Calculated properties

formula, symmetry, system, theory, remark, result, measured
Li2Be4CN2, P-3m1, "carriers: holes, per-atom: 0.1", r2SCAN, -, "r2SCAN Tc for p-type doping of 0.1 holes per atom 2.1 K; Tc (anisotropic, r2SCAN, 0.1 holes/atom) 2.2 K; r2SCAN electron-phonon coupling constant λ at a doping of 0.1 holes per atom 0.38; Allen–Dynes log-average phonon frequency (0.1 holes/atom, r2SCAN) 66.8 meV", -
titanium tantalum platinum carbide Ti2Ta2PtC3, P63/mmc, -, r2SCAN, -, net magnetic moment μ 0.00 μB per atom, -
Mn2HF3, P2/m, -, r²SCAN+U, -, incompressibility 77 GPa, -
CaZn2Al2Ge2, P-3m1, -, r2SCAN, -, average volume per atom 20.4 A^3/atom, -
intermetallic YIr, Cmcm, -, r2SCAN, -, modulus of elasticity in shear 38 GPa; Young's modulus E 101 GPa, -
Zr7TiNb8O24N8, P1, -, HSE06, -, computed band gap Eg 3.00 eV, -
copper vanadium telluride Cu2VTe2, P-3m1, -, HSE06+D3, -, computed band gap Eg 1.55 eV, -
Hg2Ga4GeSiP8(001), P2, -, r2SCAN, -, specific surface energy 0.85 J m⁻², -
zirconium niobium telluride Zr2NbTe7, I4/mmm, -, r²SCAN+rVV10, -, average volume per atom 25.7 A^3/atom, -
rutile MoO2, -, -, r²SCAN+U, -, net magnetic moment μ 0.67 μB per atom, -
Li6Zn3Ge3O4N4F4, I-4, temperature: 300, r2SCAN, -, "lattice contribution to the thermal conductivity at 300 K, maximized over direction (Boltzmann equation, r2SCAN functional) 20.61 W/(m·K); directionally averaged lattice thermal conductivity κl at 300 K for a monoisotopic composition (Peierls–Boltzmann equation, r2SCAN) 16.67 W/(m·K); four-phonon (4ph) share of scattering among the phonons responsible for heat transport at 300 K from the Peierls–Boltzmann equation in r2SCAN 5.1 %; r2SCAN BTE mean free path Λ50 at 50% thermal conductivity accumulation at 300 K 85.6 nm; r2SCAN phonon thermal conductivity in the a direction at 300 K from Boltzmann transport theory 20.61 W/(m·K); phonon thermal conductivity along b at 300 K from r²SCAN Boltzmann transport calculations 20.61 W/(m·K)", -
lanthanum thorium silicide La3ThSi8, P6/mmm, -, r2SCAN, -, density ρ 5.66 g/cc; cohesive energy 5.24 eV atom⁻¹; electronic DOS g(EF) 0.646 per eV per atom, -
cesium mercury palladium fluoride Cs2HgPdF6, Fm-3m, (210) face, r2SCAN, -, ionization potential (IP) 5.02 eV, -
barium strontium oxide BaSrO2, Fd-3m, gap: G0W0, the Bethe-Salpeter equation (on r²SCAN's bands), -, BSE-calculated electron–hole binding energy of the lowest-lying spin-singlet exciton 0.466 eV; energy separation from S1 to the first bright excitonic state 28 meV; total oscillator strength f_tot of the first bright exciton 0.61 per nm³; lowest bright exciton oscillator strength for optimally polarised light 0.6 per nm³; E(S1) − E(T1) 35.8 meV, -
ZnAl2Te4, I-4, (101) surface, r2SCAN, -, specific surface energy 0.46 J m⁻², -
Ti4Sb2O, I4/mmm, -, r2SCAN, -, net magnetic moment μ 0.00 μB per atom, -
lithium zinc tantalum oxide LiZnTaO4, Imma, -, r²SCANh, without LO-TO splitting, highest optical phonon frequency at Γ 790 cm-1, -
Ca2AgNi2V2O8(AsO4), Ibca, -, r²SCAN+U, -, ΔEf -2.17 eV atom⁻¹, -
Bi2SeS2(11-20), R3m, -, r²SCAN+rVV10, -, specific surface energy 0.57 J m⁻², -
Ba2SrC4N2, P21/c, -, r2SCAN, -, density ρ 4.32 g/cc; energy above the lowest-energy combination of other phases -57 meV per atom; cohesive energy 5.67 eV atom⁻¹, -
Sc6C2O2N, C2/m, spin-orbit: if heavy, r2SCAN, -, "electrical resistivity due to phonon scattering at 300 K in the direction of highest conductivity (r²SCAN plus any spin-orbit coupling correction) 20.96 μΩ-cm; ρ_max/ρ_min over directions (r2SCAN, SOC-corrected where applicable) 1.28; electrical resistivity due to phonon scattering at 77 K in the Ziman approximation, using r2SCAN with any correction for spin-orbit interaction 0.92 μΩ-cm; (1/ρ)(dρ/dT) of the phonon-limited resistivity at 300 K in r2SCAN with any SOC correction 0.493 % per K; Drude relaxation time at 300 K (r2SCAN, with any spin-orbit correction) 25.3 fs; plasma energy ħω_p (r2SCAN) 2.86 eV", -
Al7Sn2GeSiSb7, P3m1, -, Boltzmann equation in r²SCAN+rVV10, -, "ratio of largest to smallest principal lattice thermal conductivity at 300 K from the phonon Boltzmann equation at the r²SCAN level 1.65; smallest principal value of the lattice thermal conductivity tensor at 300 K from the Boltzmann transport equation with r²SCAN 22.02 W/(m·K); average phonon linewidth-to-frequency ratio at 300 K from the Boltzmann transport equation with r2SCAN 0.32 %; average κ_lat (r2SCAN+vdW, 300 K) 31.6 W/(m·K)", -
CdGaAlSiAs4(121), I-4, -, r2SCAN, -, specific surface energy 0.70 J m⁻², -
A15 Nb3Ge, Pm-3n, -, r2SCAN, the magnetic order is undecided, site magnetic moment (max.) 0.09 μ_B; μ_0M_s 0.09 T; absolute spin polarisation at the Fermi level 9 %; energy advantage of parallel spin alignment over the best alternative arrangement 1 meV per magnetic atom, -
zinc aluminum zirconium nitride ZnAl3ZrN5, P63mc, -, HSE06, -, lattice thermal conductivity along the most conductive direction at 300 K from the Boltzmann transport equation with HSE06 39.53 W/(m·K), -
Al2Si2O7, C2/c, -, r2SCAN, -, ΔEf -3.15 eV atom⁻¹, "Al2Si2O7 (metakaolinite): formation enthalpy -792.7 kcal/mol, or -3.125 eV/atom (298 K)"
Lu2GeO5, C2/c, -, r2SCAN, -, ΔEf -3.14 eV atom⁻¹, -
YAG (Y3Al5O12), Ia-3d, -, "r²SCAN with the gap of HSE06, with independent particles", -, k_film(193 nm) 0.00; 193 nm refractive index (RI) of the film 2.06, -
iridium sulfide IrS2, P-3m1, -, rev-vdW-DF2, -, ΔEf -0.35 eV atom⁻¹, IrS2 (Pnma): formation enthalpy -144.8 kJ/mol (298 K)
Cs6Cu2Si2Te7Se, Pm, -, DD-r²SCANH with spin-orbit coupling, -, computed band gap Eg 2.92 eV, -
lanthanum copper zinc phosphide LaCuZnP2, P3m1, (11-20) face, r2SCAN, -, specific surface energy 0.89 J m⁻², -
RbErCdCl6, P312, -, r²SCAN+rVV10, -, density ρ 3.19 g/cc; energy above the lowest-energy combination of other phases 57 meV per atom, -